Computed values

We ran DD-r2SCANH with spin-orbit coupling on monoclinic hafnium molybdate in C2/c and found that its theoretical energy gap is 5.19 eV.
When trigonal Hg5S4Se in P3m1 is calculated with HSE06, the theoretical energy gap is 0.08 eV.